Simulation summary

1. FeB-type HfSi (Pnma), electrons: HSE06 with spin–orbit coupling Seebeck coefficient at 900 K (doping 1e+18 per cm³) -32 μV/K, Seebeck coefficient at 900 K (doping 1e+19 per cm³) -33 μV/K, Seebeck coefficient at 900 K (doping 1e+20 per cm³) -36 μV/K, Seebeck coefficient at 900 K (doping 1e+21 per cm³) -51 μV/K
2. Sc₃YO₆ (P2₁/m), p-type transport: r2SCAN with spin–orbit coupling Seebeck coefficient at 900 K (doping 1e+18 per cm³) 690 μV/K, Seebeck coefficient at 900 K (doping 1e+19 per cm³) 492 μV/K, Seebeck coefficient at 900 K (doping 1e+20 per cm³) 295 μV/K, Seebeck coefficient at 900 K (doping 1e+21 per cm³) 109 μV/K
3. cubic TiBaO₃, p-type transport: HSE06 with spin–orbit coupling Seebeck coefficient at 900 K (doping 1e+18 per cm³) 865 μV/K, Seebeck coefficient at 900 K (doping 1e+19 per cm³) 667 μV/K, Seebeck coefficient at 900 K (doping 1e+20 per cm³) 468 μV/K, Seebeck coefficient at 900 K (doping 1e+21 per cm³) 272 μV/K
4. PrTeCl (P4/nmm), n-type carriers: r2SCAN with spin–orbit coupling (remark: The undoped crystal's own electrons and holes change the coefficient by 10 μV/K or more up to 10¹⁸ per cm³ at 600 K and up to 10¹⁹ at 900 K, and the second set's often at heavier doping and lower temperature too. Those values hang on the gap, and on giving electrons and holes the same relaxation time. r2SCAN usually makes a gap too narrow. In the DFT code and without spin-orbit coupling, HSE06 gives these bands a gap of 1.01 eV) Seebeck coefficient at 900 K (doping 1e+18 per cm³) -114 μV/K, Seebeck coefficient at 900 K (doping 1e+19 per cm³) -281 μV/K, Seebeck coefficient at 900 K (doping 1e+20 per cm³) -147 μV/K
5. LaAlO3 (I4/mcm), electrons: HSE06 with spin–orbit coupling Seebeck coefficient at 900 K (doping 1e+18 per cm³) -543 μV/K, Seebeck coefficient at 900 K (doping 1e+19 per cm³) -346 μV/K, Seebeck coefficient at 900 K (doping 1e+20 per cm³) -163 μV/K
6. ScNH₃Cl₃ (P-1), n-type carriers: r2SCAN with spin–orbit coupling (remark: The electrons are so heavy that they may hop rather than move in bands, which the calculation assumes) Seebeck coefficient at 900 K (doping 1e+18 per cm³) -809 μV/K, Seebeck coefficient at 900 K (doping 1e+19 per cm³) -611 μV/K, Seebeck coefficient at 900 K (doping 1e+20 per cm³) -412 μV/K, Seebeck coefficient at 900 K (doping 1e+21 per cm³) -215 μV/K
7. CaS₃O₁₀ (P2₁/c), p-type transport: r2SCAN with spin–orbit coupling (remark: The holes are so heavy that they may hop rather than move in bands, which the calculation assumes) Seebeck coefficient at 900 K (doping 1e+18 per cm³) 786 μV/K, Seebeck coefficient at 900 K (doping 1e+19 per cm³) 588 μV/K, Seebeck coefficient at 900 K (doping 1e+20 per cm³) 389 μV/K, Seebeck coefficient at 900 K (doping 1e+21 per cm³) 189 μV/K
8. CuScS2 (P3m1), electrons: r2SCAN with spin–orbit coupling (remark: The undoped crystal's own electrons and holes change the coefficient by 10 μV/K or more up to 10¹⁸ per cm³ at 900 K, and the second set's often at heavier doping and lower temperature too. Those values hang on the gap, and on giving electrons and holes the same relaxation time. r2SCAN usually makes a gap too narrow. HSE06 gives these bands a gap of 1.89 eV) Seebeck coefficient at 900 K (doping 1e+18 per cm³) -573 μV/K, Seebeck coefficient at 900 K (doping 1e+19 per cm³) -555 μV/K, Seebeck coefficient at 900 K (doping 1e+20 per cm³) -361 μV/K, Seebeck coefficient at 900 K (doping 1e+21 per cm³) -182 μV/K